At the r2SCAN+rVV10//rev-vdW-DF2 level, PF on the (100) surface of rhodium (remark: the same calculation in rev-vdW-DF2 missed its lab check) shows a ΔE_form with HF, PH3 and H2 gases as the energy reference of -3.89 eV. At the HISS level, H interstitial in amorphous SnO2 (mean over sites, Fermi level at the conduction band minimum, against ½H2) (remark: a learned potential made the glass; not checked against measurements; some of its traps are shallow in r2SCAN, and may ionise in a larger cell) shows a charged-state formation energy (q = -1) of -0.06 eV. According to HISS, a near-interface Ge vacancy in SiO2/Si0.75Ge0.25(110) (Si0.75Ge0.25 pseudomorphic to Si) (2.8 Å into the Si0.75Ge0.25 from interface 1, at a site bonded to 4 Si, Fermi level at the VBM of Si0.75Ge0.25, against Ge) (remark: one site in one model; the defect moves or rebonds away from this site; its rebonding leaves an atom further out short of a bond; not converged with the cell's size; not checked against measurements) has a ΔHf (q = -3) of 7.37 eV. According to r²SCAN, C substituting for Si close to the interface between SiO2 and 4H-SiC(1-100) (1.3 Å into the 4H-SiC from interface 2, at a site bonded to 3 C + 1 O, Fermi level at the VBM of 4H-SiC, against graphite and Si) (remark: one site in one model; not checked against measurements) has a ΔHf (q = +1) of 5.22 eV, a ΔHf (q = 0) of 4.74 eV, a ΔHf (q = -1) of 8.10 eV and a ΔHf (q = -2) of 11.19 eV. According to RPBE//rev-vdW-DF2, Co(PF3)3 adsorbed on Co(0001) (remark: the same calculation in rev-vdW-DF2 missed its lab check; a bond is so stretched that an adsorbate may be little more than its pieces; a ligand is bound by another atom than usual; some starts fell apart, so it may be short-lived) has a formation energy taking Co(s), HF(g), PH3(g) and H2(g) as the reference states of -3.87 eV. At the optB88-vdW//rev-vdW-DF2 level, C2H5 adsorbed on Cl-precovered Mo(110) with 8.9 Cl atoms per nm² (1.12 nm² cell) (remark: the same calculation in rev-vdW-DF2 missed its lab check on clean surfaces) shows a formation energy w.r.t. CH4(g) + H2(g) of 2.15 eV and an adsorption energy penalty vs. the clean surface (positive = weaker binding) of 1.66 eV. According to r2SCAN+rVV10//rev-vdW-DF2, CHCHCHCHCCH2C on the (100) surface of iridium (remark: the same calculation in rev-vdW-DF2 missed its lab check) has a formation energy w.r.t. CH4(g) + H2(g) of 5.48 eV. At the HSE06 level, interstitial hydrogen near the SiO2/Si(110) heterointerface (4.4 Å into the amorphous SiO2 from interface 1, bonded to 1 O at charge +1, bonded to 1 Si at charge -1, Fermi level at the VBM of Si, against H2 molecules) (remark: one site in one model; its depth differs with its charge; not checked against measurements) shows a ΔHf (q = +1) of 0.73 eV. At the rev-vdW-DF2 level, OH on the Si-terminated (111) surface of CoSi2 precovered with 9.9 N/nm² (1.12 nm² cell) (remark: this method missed its lab check on clean surfaces; the surface itself rearranges; the layer rearranges into a higher form than its reference, and a lower one may exist; may include a further rebuilding of the surface) shows a formation energy w.r.t. H2O(g) + H2(g) of -2.24 eV and an adsorption energy penalty vs. the clean surface (positive = weaker binding) of -1.54 eV. At the HSE06 level, O-site vacancy in 5:1 In:Hf amorphous oxide (cation atomic ratio) (mean over 7 sites with 4 In around the O site, Fermi level at the conduction band minimum, against ½O2) (remark: a learned potential made the glass; not checked against measurements; some of its traps are shallow in r2SCAN, and may ionise in a larger cell) shows a charged-state formation energy (q = 0) of 3.35 eV. According to RPBE//rev-vdW-DF2, atomic Zr adsorbed on Al-terminated D023-ZrAl3(110) (remark: the same calculation in rev-vdW-DF2 missed its lab check) has an E_form relative to bulk Zr of 0.34 eV. According to HISS, an O vacancy near the o-Hf0.5Zr0.5O2(100)/a-Al2O3 interface (2.9 Å into the amorphous Al2O3 from interface 2, at a site bonded to 3 Al, Fermi level at the VBM of orthorhombic Hf0.5Zr0.5O2, against O2 molecules) (remark: one site in one model; not checked against measurements) has a ΔHf (q = +1) of 1.56 eV and a ΔHf (q = 0) of 6.12 eV.